With r2SCAN, we obtain for trifluoramine (space group R3m) an enthalpy of formation of -0.5 eV atom⁻¹.